Simulation summary

SiCl3CH3 adsorbate on CoSi2(111), Si-terminated
functional: rev-vdW-DF2
remark: this method missed its lab check
ΔE_ads (negative for stable adsorption): -0.41 eV
formation energy referenced to gas-phase CH4, SiH4, HCl and H2: -2.79 eV

SiCl4 on mono-F-terminated Si(100)-(2×1), both dimer atoms carrying one F each, adsorbed as the whole molecule, 0.85 per square nanometre
functional: rev-vdW-DF2//r2SCAN+rVV10
remark: not checked against measurements
binding energy to the surface (negative if bound): -0.24 eV

SiCl2/anatase TiO2(101) adsorption system with a bare substrate, adsorbed as the whole molecule, 0.86 per square nanometre
functional: RPBE-D3//r2SCAN+rVV10
remark: not checked against measurements; the gap nearly closes, so it's sensitive to the cell and method
binding energy to the surface (negative if bound): -2.77 eV

BCl3/In0.5Ga0.5As(110), clean surface, adsorbed as the whole molecule, 0.69 per square nanometre
functional: HSE06-D3//r2SCAN+rVV10
remark: the same calculation in r2SCAN+rVV10 missed its lab check; the alloy is an ordered stand-in
binding energy to the surface (negative if bound): -1.42 eV

AlHF2 adsorbate on the Al/Ni-terminated NiAl(110) facet
functional: rev-vdW-DF2
remark: this method missed its lab check
ΔE_ads (negative for stable adsorption): -1.90 eV
E_f [reference phases: Al(s), HF(g), H2(g)]: -4.11 eV

H2S adsorbed on fluorinated monoclinic HfO2(-111), with 18.3 F per nm², coverage 0.76 per nm², intact
functional: r2SCAN+rVV10 in VASP
remark: not checked against measurements; the surface is metastable, as it has a lower form; a bond of the surface opens
binding energy to the surface (negative if bound): -0.70 eV

C2H6 adsorbed on fluorinated α-Al2O3(0001), with 15.3 bridging F per nm², coverage 0.73 per nm², intact
functional: rev-vdW-DF2//r2SCAN+rVV10
remark: not checked against measurements
binding energy to the surface (negative if bound): -0.15 eV

HfCp2Me2 adsorbed on amorphous Si2N2O with 1.7 NH2, 3.4 OH and 3.4 NH per nm², coverage 0.85 per nm², intact
functional: ωB97M-V//r2SCAN+rVV10
remark: not checked against measurements; one small patch, and a learned potential made the glass; the surface is metastable, as it has a lower form
binding energy to the surface (negative if bound): -1.00 eV

dicobalt hexacarbonyl tert-butylacetylene adsorbed on Ru(0001), with a full layer of H in fcc hollows, adsorbed as the whole molecule, 0.63 per square nanometre
functional: vdW-DF2
remark: not checked against measurements
binding energy to the surface (negative if bound): -0.75 eV

HF adsorbed on amorphous Si3N4 with 4.3 F and 4.3 NH per nm², coverage 0.86 per nm², intact
functional: ωB97M-V//r2SCAN+rVV10
remark: not checked against measurements; one small patch, and a learned potential made the glass; the surface is metastable, as it has a lower form
binding energy to the surface (negative if bound): -0.54 eV

CF3/Mo(110), clean surface, adsorbed as the whole molecule, 0.89 per square nanometre
functional: r2SCAN+rVV10
remark: this method missed its lab check
binding energy to the surface (negative if bound): -2.62 eV

CH3/Rh(111), clean surface, adsorbed as the whole molecule, 1.01 per square nanometre
functional: RPBE
remark: the same calculation in r2SCAN+rVV10 missed its lab check
binding energy to the surface (negative if bound): -1.46 eV